Computed values

Within r2SCAN, an O atom (neighbours Ga at 1.84 Å (which has 4 O), In at 2.04 Å (4 O), Zn at 2.05 Å (4 O); 2.81 Å from the defect) at an O vacancy (charge +1; the missing O was bonded to 3 In; nearest metals In at 2.1 Å, In at 2.2 Å, In at 2.3 Å, Zn at 2.9 Å and Ga at 3.4 Å) in a-InGaZnO4 model prepared by cooling at 3 K/ps (remark: not checked against measurements; a learned potential made the glass; this form is never the stable one in HSE06) is found to have an isotropic ¹⁷O hyperfine coupling of -52.4 MHz, a principal ¹⁷O hyperfine value (smallest in size) of -43.2 MHz, a principal ¹⁷O hyperfine value (middle in size) of -43.6 MHz and a principal ¹⁷O hyperfine value (largest in size) of -70.2 MHz.

Within r2SCAN+rVV10, single Sc adatom on a free-standing h-BN monolayer containing a single N vacancy (saddle-point geometry for through-sheet diffusion) is found to have a height above the sheet's mid-plane of 0.17 Å, a Bader charge of Sc of 1.61 e, a Hirshfeld moment of Sc of 0.56 μB, a net spin moment of 2 μB, a shortest Sc-N distance of 1.96 Å and a shortest Sc-B distance of 2.27 Å.

A vacancy–vacancy defect pair (V_Al–V_O) in theta-Al2O3 (charge +1, spin 1, on the Al site with 4 O at a mean 1.77 Å and the O site with 3 Al at a mean 1.83 Å, about C1 symmetry) was studied in HSE06, where its net spin on all the Al atoms equals -0.03 electrons and its net spin on all the O atoms equals 2.03 electrons.

Tetrakis(tert-butoxo)hafnium adsorbed on clean Mo(110) (1.54 nm² supercell) was studied in transition-state theory on r2SCAN+rVV10, where its Arrhenius activation energy of molecular desorption (250 °C) equals 3.30 eV, its log10 of the prefactor of molecular desorption in s⁻¹ (250 °C) equals 23.9, its log10 of the rate constant of molecular desorption in s⁻¹ (150 °C) equals -15.4, its log10 of the rate constant of molecular desorption in s⁻¹ (250 °C) equals -7.9, its log10 of the rate constant of molecular desorption in s⁻¹ (350 °C) equals -2.8 and its log10 of the rate constant of molecular desorption in s⁻¹ (450 °C) equals 0.8.